SiO2(101) surface (α-cristobalite) bearing 4.9 OH/nm² as single silanols, reaction OH* + aniline → NHPh* + H2O (surface group's replacement), periodic surface cell, 1.63 nm²
functional: r2SCAN+rVV10
remark: not checked against measurements
activation energy from the adsorbed state: 1.78 eV
ETS relative to separated reactants: 0.97 eV
reverse activation barrier measured from the adsorbed final state: 0.99 eV
overall kinetic barrier for reaction and desorption (largest cumulative climb between any state and a later one): 1.78 eV

Cl-covered Si(001)-2×1 with rebonded SB steps, reaction GeH4(g) + Cl* → GeH3* + HCl(g) (exchange with a surface group; the two bonds swap partners) at a surface Si atom that is rebonded to a step, 4.73 nm² cell
functional: rev-vdW-DF2//r2SCAN+rVV10
remark: not checked against measurements
activation energy from the adsorbed state: 1.64 eV
ETS relative to separated reactants: 1.42 eV
reverse activation barrier measured from the adsorbed final state: 1.00 eV
overall kinetic barrier for reaction and desorption (largest cumulative climb between any state and a later one): 1.64 eV